According to r²SCAN+U, Li2Co(SO4)2 (space group P21/c) has a magnetization M of 0.00 Bohr magnetons per atom.
At the r2SCAN level, monoclinic Sc-Co-Pd compound Sc4CoPd (space group C2/c) shows a magnetization M of 0.00 Bohr magnetons per atom.